First-principles data

Calculations on rutile-type CrO2 (100) (6.6 Å film) with rev-vdW-DF2+U yield a near-Fermi-level density of states (DOS, window half-width ≈ 0.2 eV) of 0.327 states/eV per atom, a spin polarization around the Fermi energy of 100 % and a max. atomic spin moment ms of 2.657 Bohr magnetons.
With PET-OMat-S (machine-learned potential), we obtain for the (10-10) surface of MgAu2Ga (P63/mmc) (11.4 Å film) a surface energy of 1.1 J/m2.
Calculations on barium gallium oxide (BaGa2O4) (Fd-3m, No. 227) with PBEsol+D3 yield a directional harmonic mean hole mass ⟨1/mh*⟩⁻¹ of 1.803 m_0.
With HSE, we obtain for the (100) surface of Sr-Mg-In compound Sr2MgIn2 (P4/mbm, No. 127) (15.8 Å film) (remark: doubtful: it includes the strain energy of another functional's geometry) a surface energy of 0.6 J/m2.
Calculations on the Mo-Rh-Co-Ni compound Mo4Rh8CoNi3 (Cm, No. 8) with MACE-MPA-0 (machine-learned potential) yield a bulk modulus of 274 GPa.
With GGA-PBEsol, we obtain for Sc2S2Te (010) (Immm, No. 71) (12.6 Å film) an IP of 5.3 eV.
Calculations on vanadium-site Fe in VLi3OF5 (P1, No. 1) (1 in 4) with GGA-PBEsol yield a substitution energy E_sub of 4.2 eV.
Calculations on the (100) surface of Ta-Co-Ga compound TaCo4Ga3 (I4/mmm, No. 139) (6.1 Å film) with HSE (remark: doubtful: it includes the strain energy of another functional's geometry) yield a surface energy of 1.7 J/m2.
With TASK, we obtain for 1T-TiS2 a calculated maximum gap around the Fermi energy of 0.429 eV and a calculated gap between the highest occupied and lowest unoccupied levels of 0.429 eV. When it is measured, the band gap is 0.2 eV (approximate, degenerate semiconductor).
Calculations on the (110) surface of AuAlS2 (P2/c) (6.3 Å film) with r2SCAN+D4 yield an IP of 6.7 eV.
Calculations on the (10-10) surface of Ba-Rh-Sn compound BaRh2Sn (P63/mmc, No. 194) (3.9 Å film) with HSE yield a calculated bandgap energy of 0.0 eV.
Calculations on stannite SnCdCu2Se4 with rVV10 yield a calculated gap between the highest occupied and lowest unoccupied levels of 0.000 eV.